Task: estimate the HSEsol result for FeNb₂Ta₃ (space group Cmmm, #65).
Answer: net magnetization 0.17 μB/atom

Task: estimate the PBEsol result for the (112̄0) face of Al₃B₂As₅ (space group R3m, #160) (3.7 Å slab).
Answer: ionization potential (IP) 5.41 eV

Q: What does BEEF-vdW give for Cd on the Hg site in a sheet of HgI₂ (sublattice concentration 1/8)?
A: The electron affinity χ is 4.62 eV.

Task: estimate the HSE06 result for the (100) face of Zn₂MgSSe₂ (space group I4̄m2, #119) (4.0 Å slab).
Answer: ionization potential (IP) 6.67 eV

Q: What does SevenNet-l3i5 (machine-learned potential) give for MoTa₆ (space group I4/mmm, #139)?
A: The formation energy is -0.04 eV per atom.

Task: estimate the HSE06 result for GaPd₃ (space group P6₃/mmc, #194).
Answer: mean atomic volume 14.7 Å³/atom

Task: estimate the r²SCAN result for Ag₄BaAs₂ (space group P4₂/mnm, #136).
Answer: unit-cell edge length a 8.307 Å and c lattice constant 4.370 Å

Q: What does optPBE-vdW give for a neutral P-on-Ga antisite (site 3 of 5) in Ga5AlPSb5 (space group P1) (24-atom cell)?
A: The calculated energy separation between the highest filled and lowest empty states is 0.000 eV.